Computed values

At the r2SCAN+U+rVV10 level, VHCl4 in C2/c shows an energy above hull of 52 meV/atom and a density of 2.25 g/cm³.

According to DFT-HSE06, Gd2AsCl2 in P-3m1 has a calculated band gap of 0.00 eV.

According to r2SCAN+rVV10, C9H8F7NSi in P-1 has a hole mass (at 4° from a) of 8.7 m_e and a hole mass (at 15° from c) of 30 m_e.

At the DFT-r2SCAN level, Pd2AuGa2 in P4/mbm shows a colour CIELAB (L*) of 78, a colour CIELAB (a*) of -1, a colour CIELAB (b*) of -2 and a colour CIELAB (C*) of 2.

At the r2SCAN+U shifted to the HSE06 gap level, LiCr2VO6 in R3 shows a refractive index at long wavelengths of 2.45, an electronic permittivity of 5.98, a refractive index at 589 nm of 2.68, a birefringence at long wavelengths of 0.113, a birefringence at 589 nm of 0.141 and an onset of direct absorption at 1 per μm of 2.58 eV.

According to DFT-r2SCAN, ScNi2Zn in Fm-3m has a shear modulus of 32.3 GPa, a Young's modulus of 90.0 GPa, a Poisson ratio of 0.39, a density of 7.08 g/cm³, a hydrostatic bulk modulus of 138 GPa and a universal anisotropy index of 8.4.

At the DFT-r2SCAN level, Ti2Fe3Ge in P63/mmc shows a shear modulus of 97.0 GPa, a Young's modulus of 239 GPa, a Poisson ratio of 0.23, a density of 6.93 g/cm³, a hydrostatic bulk modulus of 148 GPa and a universal anisotropy index of 0.38.

At the r2SCAN+rVV10 level, Zn2(TeO3)Br2 in Pccn shows a mean Bader charge (Zn) of 1.27 e, a mean Bader charge (Te) of 2.32 e, a mean Bader charge (Br) of -0.58 e and a mean Bader charge (O) of -1.23 e.